According to PET-OMat-S (machine-learned potential), neutral antisite Se on the Te sublattice (site 2 of 3) in ordered WSe₀.₅Te₁.₅ [P6̄m2] (vs. pure elements, 48 atoms/cell) (remark: doubtful: it includes the strain energy of another functional's geometry) has a formation energy of -0.74 eV.

At the DFT-HSE06 level, a neutral Rh vacancy (12-fold site) in As₃Rh₆SiSr [P6̄m2] (vs. pure elements, 33 atoms/cell) (remark: doubtful: it includes the strain energy of another functional's geometry) shows a formation energy of 1.92 eV.

At the TM level, neutral H in an interstitial position in Hf₄O [R3̄] (oxygen-rich, 30 atoms/cell) (remark: doubtful: it includes the strain energy of another functional's geometry) shows a formation energy of -0.44 eV.

At the DFT-PBEsol level, neutral antisite Hf on the Cu sublattice (site 3 of 5) in Cu₁₀HfY [Pmmm] (vs. pure elements, 24 atoms/cell) shows a formation energy of 0.84 eV.